DFT results

With r2SCAN+rVV10, we obtain for the Cd₃K₂Te₄ (100) surface (C2/c) an ionization potential (IP) of 3.4 eV.
Calculations on the (10-14) surface of KInO2 (R-3m) with r2SCAN yield an ionization potential (IP) of 4.5 eV.
Calculations on the Al₂AgF₇ (010) surface (Imma) with r2SCAN yield an ionization potential (IP) of 7.6 eV.
Calculations on the Y₃ScO₈ (001) surface (C2/m) with r2SCAN+rVV10 yield an ionization potential (IP) of 5.6 eV.